1. beta-Si3N4 in P63/m, P on N's site, charge +1, spin 1/2, on the N site with 3 Si at a mean 1.73 Å, about C3h symmetry, nucleus: N with 3 Si at 1.76 Å, 2.78 Å from the atom with the most spin, mean of 2 alike: DD-PBE0 on HSE06 geometries (remark: this charge is never the stable one) isotropic part of the nitrogen-14 hyperfine tensor 17.3 MHz, axial part b of the ¹⁴N hyperfine interaction (A∥ = a_iso + 2b) 6.11 MHz, CQ(¹⁴N) -1.69 MHz, N↑ − N↓ in the atom's Voronoi cell 0.116 electrons